First-principles data

Compound, Symmetry, System, experiment, Theory, Result
Ba2AlH7, C2/c, -, -, DFT-HSE06, computed VBM–CBM gap 4.00 eV
TlYSe2, #166, -, -, DFT-HSE06, computed minimum direct band gap 2.58 eV
Sc3MgCo8, #160, -, -, r²SCAN+DMFT at 600 K with a fixed double counting, "DMFT magnetic-ion character of the band-edge states (lesser of the two edge values, 0 if there is no gap or a broad band defines it) 0.00 %"
hexagonal La2O3, P-3m1, -, density = 6.51 g/cm³ (approximate), SCAN, density ρ 6.64 g/cm^3
2H-barium nickelate, -, -, -, DFT-r2SCAN, formation enthalpy -1.96 eV atom⁻¹
Fe13Ge2(010) surface, #2, -, -, DFT-r2SCAN, workfunction 4.26 eV
V3BO6, #62, -, -, r²SCAN+U, density ρ 4.46 g/cm^3; formation energy ΔE_cp relative to the most competing phases -3 meV atom⁻¹
potassium disulfate, #15, -, -, diffusion Monte Carlo on cohesion (with LDA's fixed nodes), diffusion Monte Carlo cohesive energy 4.22 eV atom⁻¹
triclinic Mn4Al11, -, -, -, DFT-r2SCAN, compression modulus 92 GPa
RbBiO2, #15, -, -, DFT-r2SCAN, computed VBM–CBM gap 2.44 eV
CASN, #9, -, "CaAlSiN3 (orthorhombic, Cmc21): band gap = 4.91 eV", DFT-HSE06, computed VBM–CBM gap 4.73 eV
Gd3TaO7, Cmcm, -, -, DFT-r2SCAN, density ρ 8.53 g/cm^3; formation energy ΔE_cp relative to the most competing phases 14 meV atom⁻¹; cohesive energy 7.25 eV atom⁻¹
BaSiSe3, #12, -, -, r²SCAN+rVV10, volume 28.3 Å³ per atom
CaBe2P2, #164, -, -, diffusion Monte Carlo on cohesion (with LDA's fixed nodes), diffusion Monte Carlo cohesive energy 3.88 eV atom⁻¹
Hf3MoN4, #221, without spin polarization, -, DFT-r2SCAN, density ρ 12.68 g/cm^3; cohesive energy 6.96 eV atom⁻¹; N(E_F) 0.544 per eV per atom
murdochite-type Ni6MnO8(210) surface, #225, -, -, DFT-r2SCAN, γ_surf 1.70 J m-2